DFT results

Fe$_{2}$CoCu (100) surface in P4/mmm; r²SCAN; γ$_{surf}$: 2.6 J/m²
Sc2Ir5AlB2 in Cmmm; r²SCAN; bulk modulus K: 232 GPa
TiFeIr$_{2}$ in Fm$\bar{3}$m; r²SCAN; magnetization M: 1.1 Bohr magnetons per atom
NaAlTe$_{2}$ (101) surface in C2; r²SCAN; γ$_{surf}$: 0.1 J/m²
cadmium telluride (CdTe) in P4$_{2}$/mnm; r2SCAN+rVV10; formation enthalpy: -0.5 eV per atom; vs measured: CdTe (β, F-43m): formation enthalpy -100 kJ/mol
V$_{5}$NiIn$_{2}$ in I4/mcm; r²SCAN; formation enthalpy: 0.0 eV per atom
Zn$_{4}$In$_{2}$AsPTe$_{4}$ in Pmm2; r2SCAN+rVV10; bulk modulus K: 56 GPa
ScTi4Mn2 in R-3m, (11-20) surface; r²SCAN; E$_{vac}$ − E$_{F}$: 4.1 eV
K$_{2}$NaLiNb$_{4}$O$_{8}$ in P$\bar{3}$m1; r2SCAN+rVV10; mean atomic volume: 11 Å³ per atom
MgCu2SiTe4 in C2; r2SCAN+rVV10; theoretical density: 5.23 g cm⁻³; energy relative to the most stable decomposition products: 42 meV/atom; cohesive energy (E$_{coh}$): 3.41 eV per atom; DOS at the Fermi level: 0.07 per eV per atom
Sr$_{2}$TiSiO$_{6}$ in P$\bar{1}$; r²SCAN; mean atomic volume: 14 Å³ per atom
SrCuScF$_{6}$ in P$\bar{6}$2m; r²SCAN; magnetization M: 0.0 Bohr magnetons per atom